Simulation summary

crystal, symmetry, system, method, remark, result
AlCuPtZr, F-43m, -, hybrid DFT (HSE06), -, volume per atom 15.9 A^3/atom
W₃Ta₂Ti, P-3m1, -, DFT (r2SCAN), -, ΔH_f -0.04 eV per atom
LaLiTe₂, R-3m, -, SevenNet-l3i5 (machine-learned potential), -, VRH shear modulus G 7.81 GPa; Young's modulus (Voigt–Reuss–Hill average) 21.47 GPa; elastic constant C11 49.13 GPa; elastic constant C12 23.71 GPa; elastic constant C13 18.48 GPa; elastic constant C33 40.79 GPa
TlCaO₆Cl, P312, -, DFT (PBEsol), -, ΔH_f -0.52 eV per atom
TiHf₂SiC₄, P3m1, -, DFT (PBEsol), -, elastic constant C13 132.1 GPa; elastic constant C33 238.4 GPa; elastic constant C44 32.64 GPa; Poisson's ratio (Voigt–Reuss–Hill average) 0.374; polycrystalline longitudinal elastic wave velocity v_l 5.584 km s⁻¹; polycrystalline shear wave velocity 2.508 km s⁻¹
PtZrSTe₃, Pm, -, HISS, -, calculated band gap 0.00 eV
NiV₂, Fmmm, +2% biaxial strain in the (010) plane, PET-OMat-S (machine-learned potential), without LO-TO splitting, highest-frequency Γ mode without LO–TO splitting 264 1/cm
Mn₃CrHf₂, R-3m, +0.75% uniaxial strain along [1-100], PBEsol+DMFT, -, largest persistent d-electron local moment in the paramagnet 1.221 Bohr magnetons; largest instantaneous d-shell moment m_inst 2.421 Bohr magnetons; ratio of the quasiparticle effective mass to the band mass 2.286